Calculated properties

When thorium tungsten boride (ThWB4) (Cmmm) is calculated with DFT-r2SCAN, the Debye temperature from elastic wave velocities is 619.1 K.

When scandium indium aluminum nitride (ScInAlN3) (P3m1) is calculated with DFT-PBEsol, the Debye temperature from elastic wave velocities is 695.5 K.

We ran DFT-PBE on Li2TaSbO6 (R3) and found that its Debye temperature from elastic wave velocities is 596.2 K.

We ran MACE-MPA-0 (machine-learned potential) on hafnium vanadium oxide (HfVO4) (Pmn21) and found that its Debye temperature from elastic wave velocities is 364.0 K.

We ran PW91 on the La-Ga compound LaGa2 (P6/mmm) (using the YGa2 cell parameters) and found that its Debye temperature from elastic wave velocities is 358.5 K.

When In4Ga3P6As (Cm) is calculated with PET-OMat-S (machine-learned potential), the Debye temperature from elastic wave velocities is 322.2 K.

When CdFeTe2 (P-4m2) is calculated with MACE-MPA-0 (machine-learned potential), the Debye temperature from elastic wave velocities is 167.4 K.

When Ga5P2As2Sb (Imm2) is calculated with GFN1-xTB (tight binding), the Debye temperature from elastic wave velocities is 289.3 K.

We ran DFT-PBE on CsRb3H2Br2 (I4/mmm) and found that its Debye temperature from elastic wave velocities is 145.3 K.

When the Mg-Al compound MgAl (P-6m2) is calculated with DFT-PBE, the Debye temperature from elastic wave velocities is 388.9 K.

We ran DFT-r2SCAN on fcc Ni and found that its Debye temperature from elastic wave velocities is 515.4 K. Measurements on Ni (Fm-3m) find a Debye temperature of 450 K (low-temperature value).

We ran GFN1-xTB (tight binding) on Ga5AlP4As2 (Cm) and found that its Debye temperature from elastic wave velocities is 337.2 K.

We ran DFT-r2SCAN on Mg2Zn2S3Se (P3m1) and found that its Debye temperature from elastic wave velocities is 329.3 K.

When In2PAs (Pm) (Pm order with 44% unlike pairs) is calculated with PET-OMAD-S (machine-learned potential), the Debye temperature from elastic wave velocities is 257.4 K.

When indium gallium nitride (InGaN2) (P-4m2) is calculated with DFT-PBE, the Debye temperature from elastic wave velocities is 463.4 K.

When SnHgSeTe (R3m) is calculated with DFT (LDA), the Debye temperature from elastic wave velocities is 167.6 K.

When SiGe (R-3m) is calculated with DFT-PBE, the Debye temperature from elastic wave velocities is 448.4 K.

We ran Stillinger-Weber (force field) on Cd4SSeTe2 (P3m1) (P3m1 atomic arrangement with 30% mixed pairs) and found that its Debye temperature from elastic wave velocities is 225.4 K.

When InBP2 (P-4m2) is calculated with DFT (LDA), the Debye temperature from elastic wave velocities is 428.5 K.

We ran DFT-PBEsol on 4H-Ag and found that its Debye temperature from elastic wave velocities is 234.6 K. As measured, Ag (phase not stated) has a Debye temperature of 225 K (low temperature limit).

When Co (Fm-3m) is calculated with DFT-PBE, the Debye temperature from elastic wave velocities is 504.1 K. Experimentally, Co (Fm-3m) has a Debye temperature of 410 K (cubic).

When InGa2AlSb4 (Cm) is calculated with DFT-PBE (remark: doubtful), the Debye temperature from elastic wave velocities is 233.0 K.

When Mg2AsI (R3m) is calculated with vdW-DF, the Debye temperature from elastic wave velocities is 163.6 K.

We ran DFT-PBEsol on Li4PH (I41/a) and found that its Debye temperature from elastic wave velocities is 476.5 K.

When 4H-Si (P63/mmc) is calculated with DFT-r2SCAN, the Debye temperature from elastic wave velocities is 657.4 K. In the lab, Si (Fd-3m) shows a Debye temperature of 640 K.

We ran DFT-r2SCAN on Si2N2O (Cmc21) and found that its Debye temperature from elastic wave velocities is 868.6 K.

When the Mn-Fe-Pt-Al compound MnFePtAl (F-43m) is calculated with DFT-PBEsol, the Debye temperature from elastic wave velocities is 400.3 K.

When niobium phosphide (NbP) (P63/mmc) (relaxed from the NiAs structure type) is calculated with PET-MAD-S 1.6 (machine-learned potential), the Debye temperature from elastic wave velocities is 547.0 K.

We ran DFT-PBE on scandium indium nitride (Sc2InN3) (Immm) and found that its Debye temperature from elastic wave velocities is 655.7 K.

When the Nb-Ru-Co compound NbRu2Co (P4/mmm) is calculated with DFT-PBE, the Debye temperature from elastic wave velocities is 466.9 K.

We ran PET-MAD-S 1.6 (machine-learned potential) on Ga4AsPSb2 (Pm) and found that its Debye temperature from elastic wave velocities is 303.3 K.

When Ga6P4SbAs (Cm) is calculated with PET-OMAD-S+D3(BJ) (machine-learned potential), the Debye temperature from elastic wave velocities is 354.4 K.